Computed values

According to r²SCAN, Al2EuGa2 (I4/mmm, #139) (remark: doubtful: it includes the strain energy of another functional's geometry) has a mixing energy relative to EuGa4 and EuAl4 in the I4/mmm structure of -77.44 meV atom⁻¹.